Simulation summary

Within BEEF-vdW, In-site Pb (site 2 of 3) in BiIn₃Se₆ (P2₁/m, No. 11) (1 in 12) (remark: doubtful: it includes the strain energy of another functional's geometry) is found to have a substitution energy E_sub of 0.70 eV.